## α-TiO (space group C2/m), (100) surface, 12.3 Å film
WC results
remark: doubtful: it includes the strain energy of another functional's geometry
γ_surf: 2.41 J/m²

## (101̄0)-oriented lithium gallium sulfide surface (space group P3̄m1, #164), 9.2 Å thick
PBE+D3(BJ) results
remark: doubtful: it includes the strain energy of another functional's geometry
γ_surf: 0.81 J/m²